Computed values

The etch step *NbOF + *F → NbOF2(g) (the Nb is an adatom, and takes F from the terrace) on Nb(110) with 3.3 F/nm² on the terrace (lateral cell area of 1.23 nm²) was studied in RPBE//r2SCAN+rVV10 (remark: not checked against measurements; its electronic state is in doubt; the product is barely a minimum), where its reaction energy excluding product desorption equals 0.33 eV.

HfO₂:Sr (Pca2₁, 9.38% cation-site substitution, 4.69% of O sites vacant for charge balance) (stress-free, one Hf₂₉Sr₃O₆₁ SQS, monodomain, 1 = long axis, 3 = polarization direction with fluorite as the nonpolar reference) was studied in DFT-HSE06 (remark: not checked against measurements; the polar phase is strongly distorted; uncertain, as one strain is very soft), where its 31 component of the piezoelectric strain tensor d equals 160.1 pm/V, its 32 component of the piezoelectric strain tensor d equals 200.5 pm/V, its 15 component of the piezoelectric strain tensor d equals 580.8 pm/V and its 24 component of the piezoelectric strain tensor d equals 933.3 pm/V.